First-principles data

An O atom (neighbours Ga at 1.88 Å (which has 4 O), Zn at 2.04 Å (4 O), Zn at 2.04 Å (5 O), In at 2.14 Å (5 O)) in InGaZnO4 in the amorphous state (pristine, quenched model 6) was studied in HSE06 ΔSCF on r²SCAN geometries (remark: not checked against measurements; a learned potential made the glass), where its O 1s chemical shift in binding energy, referenced to the average of all O sites in the defect-free film equals 0.70 eV.

The C(Si)–Mg(Si) complex in low quartz (SiO2) (charge -2, atom: O with 1 C at 1.28 Å and 1 Mg at 1.93 Å, 1.3 Å from the defect) was studied in r²SCAN ΔSCF (remark: such values missed their lab check), where its O 1s core-level shift relative to the perfect crystal equals -3.12 eV, its initial-state component of the oxygen 1s XPS chemical shift, referenced to the defect-free host equals -3.07 eV and its ΔEB(O 1s) due to final-state effects (vs. the pristine host) equals -0.05 eV.